First-principles data

Calculations on RaLu2O4 (Cmcm) with PBE0 yield a theoretical band gap of 5.17 eV.
Calculations on ordered Sn0.875Ge0.125O2 (Immm) with DFT (r2SCAN) yield a bulk elastic modulus of 210 GPa.
With PBEsol+DMFT at 600 K with no U on the anions, we obtain for Sr2CoTeO6 (P21/c) a photon energy at α = 5 × 10⁴ cm⁻¹ for an insulator in DMFT of 3.1 eV, an absorption coefficient at a wavelength of 633 nm from dynamical mean-field theory of 0.1 per μm, a DMFT reflectance at 633 nm of 14 %, an energy gap of the paramagnetic state in the DFT+DMFT calculation of optical properties of 1.4 eV and a DMFT-calculated solar absorptivity of the insulator at a film thickness of 200 nm of 10 %.
Calculations on rock-salt BaTe (Fm-3m) with Boltzmann equation in r2SCAN+rVV10 yield a r2SCAN BTE coherent share of κ_lat at 300 K of 0.48 %, a highest-to-lowest directional ratio of lattice thermal conductivity κ_l at 300 K obtained by solving the BTE with r2SCAN force constants of 1.00, a smallest principal value of the lattice thermal conductivity tensor at 300 K from the Boltzmann transport equation with r²SCAN of 9.78 W/m·K, a mean relative phonon linewidth at 300 K (BTE, r2SCAN) of 0.86 % and a direction-averaged lattice thermal conductivity κ_L at 300 K from dispersion-corrected r2SCAN of 9.78 W/m·K.
Calculations on alpha-Li5AlO4 with hybrid DFT (HSE06) yield a theoretical band gap of 6.60 eV.
With r2SCAN+rVV10, we obtain for ordered BeTe0.75S0.25 (P-4m2) a phononic thermal conductivity κ_ph parallel to the crystallographic a axis at 300 K from the BTE at the r2SCAN level of 35.35 W/m·K, a BTE-calculated b-direction phonon thermal conductivity κ_ph at 300 K in r2SCAN of 35.35 W/m·K, a c-axis lattice thermal conductivity at 300 K from the Boltzmann transport equation with r2SCAN of 22.21 W/m·K, a Λ_50 at 300 K (phonon BTE, r2SCAN) of 126.1 nm, an average lattice thermal conductivity κ_L at 300 K without isotope scattering (Boltzmann transport equation, r2SCAN) of 36.92 W/m·K and a τ_4ph⁻¹/τ_tot⁻¹ for heat-carrying modes (r2SCAN-BTE, T = 300 K) of 5.2 %.
Calculations on Tm2Zn17 (R-3m) with DFT (r2SCAN) yield a heat of formation of -0.27 eV atom⁻¹.
Calculations on Ta2CuGa3 (P63/mmc) with DFT (r2SCAN) yield a bulk elastic modulus of 182 GPa.
With DFT (r2SCAN), we obtain for the (101) Cu2SiTe3 surface (Cc) (remark: may be polar) a surface energy γ of 0.39 J/m².
With DFT (r2SCAN), we obtain for the (010) ZnInAsSe surface (Pmn21) a valence band maximum below the vacuum level of 5.20 eV.
Calculations on Ag2InGaO4 (P-3m1) with hybrid DFT (HSE06) yield a mean atomic volume of 13.4 Å3/atom.
With phonons alone in PBEsol, with the spins held in order, at 300 K, we obtain for MgCoNi (Cmcm) a phonon contribution to the electrical resistivity at 300 K of 13.30 μΩ-cm and an electronic mean free path ℓ (300 K, phonon scattering only) of 14.0 nm.
Calculations on Co2Se2ICl (Pmm2) with r2SCAN+rVV10 (remark: the magnetic order is undecided) yield a total magnetic moment per atom of 0.00 μB per atom.
With r2SCAN+rVV10, we obtain for AuGaTe2 (Ibam) a mean atomic volume of 28.6 Å3/atom.
With r2SCAN+rVV10 with independent particles and HSE06's gap, we obtain for ordered In0.75Al0.25P (I-42m) a polarization anisotropy of the absorption onset of 0.06 eV, a high-frequency dielectric constant ε_∞ in the independent-particle approximation of 8.58 and an absorption coefficient at 589 nm of 1.02 per μm.
Calculations on Na3Mg2SbO6 (C2/m) with r2SCAN+rVV10 yield a bulk elastic modulus of 110 GPa.
With hybrid DFT (HSE06), we obtain for Sr2Ga2O5 (Pbam) a theoretical band gap of 3.08 eV.
Calculations on the (130) GeTe surface (Cmcm) with r2SCAN+D4 yield a surface energy γ of 0.24 J/m².
Calculations on LiAlTiO4 (Imma) with DFT (r2SCAN) yield a crystal density of 3.55 g/cm³, a decomposition energy (negative if stable) of 40 meV atom⁻¹ and an E_coh of 6.12 eV atom⁻¹.
Calculations on Rb2Pb2Pt2O7 (P-1) with hybrid DFT (HSE06) yield a theoretical band gap of 2.74 eV.
Calculations on Mn2Sc2O7 (Fd-3m) with DFT (r2SCAN) yield a total magnetic moment per atom of 0.55 μB per atom.
Calculations on the (110) Y3AlS6 surface (Cmc21) with DFT (r2SCAN) yield a surface energy γ of 0.62 J/m².
Calculations on ilmenite NaSbO3 (R-3) (temperature: 300) with hybrid DFT (HSE06) yield a largest principal value of the lattice thermal conductivity tensor at 300 K (HSE06, phonon BTE) of 12.28 W/m·K, a κ_L,avg (300 K, isotopically pure, BTE, HSE06) of 9.22 W/m·K, a relative weight of the four-phonon channel in the scattering of phonons that carry heat, from HSE06-based Boltzmann transport at 300 K of 8.5 %, a Λ at κ_cum/κ_L = 0.5 (HSE06 phonon BTE, 300 K) of 42.9 nm, a κ_lat (a axis, 300 K, HSE06 BTE) of 12.28 W/m·K and a lattice thermal conductivity κ_b at 300 K from HSE06 BTE calculations of 12.28 W/m·K.
With Meep, on r2SCAN, we obtain for Lu2Ni12As7 (P-6) an image contrast of the mask's dense lines of 97.4 % and a two-pitch best-focus delta of the mask of 5.9 nm.